crystal, symmetry, method, formation enthalpy [eV atom⁻¹]
AgCr4Se8Zn, "F-43m, cubic", optPBE-vdW, -0.51